Simulation summary

## Y$_{10}$IrSb$_{5}$ in Pmc2$_{1}$
r²SCAN+rVV10 results
total DOS at the Fermi energy calculated with SOC: 0.63 per eV per atom

## W2Ga3Al4 in C2/m
DFT (r2SCAN) results
imaginary part of the interband dielectric function at 3 eV: 24
imaginary part of the interband dielectric function at 5 eV: 19